r²SCAN gives the titanium tungsten nickel silicide TiWNi2Si2 [P21/m, monoclinic] a density of states within about 0.4 eV of the Fermi level of 0.589 states/eV per atom.

r²SCAN predicts that an Y_U center in uranium ruthenium silicide URu2Si2 [C2/m, monoclinic] (1 in every 6 substituted) has a density of states within about 0.4 eV of the Fermi level of 0.600 states/eV per atom, a spin polarisation near the Fermi level of 5.25 %, a net spin moment of the cell of 2.3 μB and a largest spin moment on one atom of 2.221 μB.

r2SCAN+D3(BJ)-ATM gives a neutral Pd-on-In antisite in PdCu2In [P4/mmm] (32-atom cell) a density of states within about 0.4 eV of the Fermi level of 0.320 states/eV per atom.

PBEsol predicts that Mg4Zr4ZnCd intermetallic [Cmmm, orthorhombic] has a density of states within about 0.4 eV of the Fermi level of 0.811 states/eV per atom, a highest zone-centre vibration of the computed cell of 269.5 cm⁻¹ and an energy of mixing from Mg2Zr2Zn and Mg2Zr2Cd in the I4/mmm structure of 13.71 meV/atom.